According to DFT (r2SCAN), interstitial magnesium (Mgᵢ) diffusion in MoSi₂ (molybdenum disilicide) (I4/mmm, no. 139) (remark: not checked against measurements; may not be converged with the cell's size) has a solution energy at the highest saddle (against bulk Mg) of 7.76 eV.